DFT results

Q: What does LDA give for Ba-substituted perovskite SrTiO3 (1 Ba on Sr sites per 4 formula units) ((111) film at -2% biaxial strain, space group Pm, pseudocubic axes a ≤ b ≤ c, single domain at 0 K and fixed strain) (remark: the same calculation in r2SCAN+rVV10 missed its lab check; functionals disagree on how polar it is; for one orientation of the dopants; the cell is polar, so this may be a frozen ferroelectric's response; omits the quantum motion that keeps real SrTiO3 non-polar)?
A: The mean static permittivity is 285, the static permittivity normal to the film is 400, the static permittivity along a is 295, the static permittivity along b is 280 and the static permittivity along c is 280.

Task: estimate the LDA result for Sn-doped polar orthorhombic Hf0.5Zr0.5O2 (Pca2₁) with Sn on 6.25% of cation sites ((001) film, -2% biaxial strain, one Hf15Zr15Sn2O64 SQS) (remark: not checked against measurements).
Answer: mean static permittivity (at fixed strain) 21.1, static permittivity normal to the film (at fixed strain) 22.4, mean optical permittivity 5.33, static permittivity along the long axis a (at fixed strain) 18.6, static permittivity along b (at fixed strain) 22.4 and static permittivity along the polar axis c (at fixed strain) 22.4

Task: estimate the r2SCAN result for O-deficient, Pb-doped monoclinic HfO2 (P21/c), 9.38% of cation sites holding Pb and 4.69% of O sites empty for charge neutrality (zero stress, one Hf29Pb3O61 special quasirandom structure (SQS)).
Answer: mean static permittivity (at fixed strain) 19.8, lowest principal static permittivity (at fixed strain) 17.1, middle principal static permittivity (at fixed strain) 20.8 and highest principal static permittivity (at fixed strain) 21.5

Q: What does r2SCAN give for O-deficient, Ca-doped monoclinic Hf0.5Zr0.5O2 (P21/c), 3.12% of cation sites holding Ca and 1.56% of O sites empty for charge neutrality (in-plane cell vectors of the polar phase's (111) plane scaled by +1% biaxial strain, own orientation of lowest energy, one special quasi-random Zr16Hf15CaO63 cell) (remark: not checked against measurements)?
A: The mean static permittivity (at fixed strain) is 19.9, the static permittivity normal to the film (at fixed strain, with its long axis at about 55° to the film's normal, its twofold axis at about 55° to the film's normal and the normal within its obtuse angle) is 21.4, the mean optical permittivity is 4.81, the lowest principal static permittivity (at fixed strain) is 17.2, the middle principal static permittivity (at fixed strain) is 20.7 and the highest principal static permittivity (at fixed strain) is 21.8.

Q: What does LDA give for perovskite SrTiO3 with 4 Hf for Ti in 8 formula units (one quasi-random cell, stress-free, space group Cc, pseudocubic axes a ≤ b ≤ c, single domain at 0 K and fixed strain) (remark: the same calculation in r2SCAN+rVV10 missed its lab check; the cell is polar, so this may be a frozen ferroelectric's response; its symmetry isn't settled; omits the quantum motion that keeps real SrTiO3 non-polar)?
A: The mean static permittivity is 72.1, the static permittivity along a is 92.5, the static permittivity along b is 61.8 and the static permittivity along c is 61.8.

Q: What does r²SCAN+rVV10 give for ZrO2 in space group Pca2₁ (No. 29) (film orientation (111), biaxial strain ε = -1%) (remark: not checked against measurements)?
A: The mean static permittivity (at fixed strain) is 24.3, the static permittivity normal to the film (at fixed strain) is 25.0, the mean optical permittivity is 5.07, the static permittivity along the long axis a (at fixed strain) is 20.9, the static permittivity along b (at fixed strain) is 25.9 and the static permittivity along the polar axis c (at fixed strain) is 26.1.

Task: estimate the LDA result for ZrO2 in the tetragonal P42/nmc phase with 12.5% cerium substitution on the cation sublattice (in-plane cell vectors of the polar phase's (001) plane scaled by 0% biaxial strain, own orientation of lowest energy, one special quasi-random Zr28Ce4O64 cell) (remark: the same calculation in r2SCAN+rVV10 missed its lab check).
Answer: mean static permittivity (at fixed strain) 43.6, static permittivity normal to the film (at fixed strain, with its fourfold axis in the film's plane) 52.6, lowest principal static permittivity (at fixed strain) 22.2, middle principal static permittivity (at fixed strain) 52.4 and highest principal static permittivity (at fixed strain) 56.1

Q: What does r2SCAN give for 6.25 cat% Y-doped polar orthorhombic ZrO2 (Pca21) with charge-compensating vacancies on 1.56% of the oxygen sites and dopants sequentially filling neighboring cation layers perpendicular to the c axis (relaxed lattice, Zr30Y2O63 simulation cell)?
A: The mean static permittivity (at fixed strain) is 28.9, the mean optical permittivity is 4.95, the static permittivity along the long axis a (at fixed strain) is 22.1, the static permittivity along b (at fixed strain) is 30.0 and the static permittivity along the polar axis c (at fixed strain) is 34.7.